DFT results

Al0.25Ga0.75N(0001)–Al2O3 interface structure, O atom (bonded to 4 Al at 1.78 to 2.15 Å; 2.4 Å from the defect's centre; 4.9 Å into the amorphous Al2O3 from the interface at the Ga face (0001) of Al0.25Ga0.75N) at an O vacancy (charge 0; 3.9 Å into the amorphous Al2O3 from the interface at the N face (000-1) of Al0.25Ga0.75N) in a stack
functional: HSE06 ΔSCF
remark: atoms' shifts narrowly missed their lab check; one small model of the interface; the glass has partly ordered
EB − ⟨EB⟩ for O 1s (average taken inside the amorphous Al2O3 without the defect): -0.31 eV